{"formula": "Mo", "sg": "Im-3m", "case": "H-H pair (interstitial H), 108-site supercell, 2.75 Å apart, sharing 1 host neighbour, each H beside 4 Mo", "xc": "DFT-r2SCAN", "remark": "not checked against measurements", "E_bind (> 0 attractive, < 0 repulsive) [eV]": 0.003}
{"formula": "hydroxyl-covered anatase TiO2(001) with a terminal OH density of 4.7 × 10¹⁴ cm⁻²", "case": "F atom (bonded to 2 Ti of the surface) of reacted HF (split into F (on Ti) and H (on O)), θ = 0.78 nm⁻²", "xc": "r²SCAN ΔSCF on r²SCAN+rVV10 geometries", "remark": "not checked against measurements; the real surface's full reconstruction is left out; other products may be lower", "chemical shift ΔE_b of the fluorine 1s binding energy relative to fluorine bonded to hydrogen in HF vapour [eV]": -5.09, "initial-state component of the F 1s binding energy shift with respect to F bound to H in gaseous HF [eV]": -0.94, "final-state component ΔE_final of the F 1s shift from F bonded to H in HF gas [eV]": -4.15}
{"formula": "SiMe2(NMe2)2 adsorbed on hydroxylated monoclinic HfO2(001), with 7.6 bridging OH per nm²", "case": "molecular adsorption, coverage 0.95 nm⁻²", "xc": "HSE06-D3//r²SCAN+rVV10", "remark": "not checked against measurements", "adsorption energy (negative if bound) [eV]": -1.17}
{"formula": "H at an interstitial site in amorphous In-Ga-Zn oxide (In:Ga:Zn = 3:1:2 at. ratio)", "case": "sample #5, 168 atoms", "xc": "r²SCAN + transition-state theory", "remark": "a learned potential made the glass; the activation energy is too high, to judge by measurements", "base-10 logarithm of the defect diffusivity in cm²/s at 100 °C in the +1 charge state": -16.2}
{"formula": "amorphous In-Zn-O with In:Zn = 2:1", "case": "O atom (bonded to 4 In; 2.46 Å from the defect) at an O vacancy with one H 3.8 Å away (charge -1; as H on metal; the missing O was bonded to 3 In and 1 Zn; the metals nearest to the vacant site are Zn at 1.8 Å, In at 1.8 Å, In at 2.2 Å, Zn at 2.9 Å and In at 3.2 Å)", "xc": "DFT-r2SCAN", "remark": "such values missed their lab check; a learned potential made the glass; it may ionize in a larger cell; metals trap two of the electrons, and in HSE06 such forms are almost never as stable as charge +1", "electric quadrupole coupling constant C_Q of the O-17 nucleus [MHz]": 2.78, "asymmetry parameter η of the electric field gradient tensor": 0.48}
{"formula": "wurtzite ZnS doped with 4.17% Mg on the cation sites", "case": "cell and ions relaxed to zero stress, single Zn46Mg2S48 SQS cell", "xc": "r²SCAN+rVV10", "remark": "not checked against measurements", "ε_⊥^S (static, E ⊥ c)": 8.07, "clamped static relative permittivity along the c axis": 8.55, "ε_∞ perpendicular to c": 5.32, "high-frequency dielectric constant parallel to the c axis": 5.43}
{"formula": "sinoite (Si2ON2)", "case": "point defect Ag_{i}", "xc": "DFT-r2SCAN", "remark": "this charge state isn't settled", "Bader charge on Ag for defect charge state q = -3 [e]": -0.29}
{"formula": "CCHCHCCHC on a tetragonal MoSi2(110) surface terminated by both Mo and Si atoms", "xc": "optB88-vdW//rev-vdW-DF2", "remark": "the same calculation in rev-vdW-DF2 missed its lab check", "E_f (vs. CH4(g), H2(g)) [eV]": 6.27}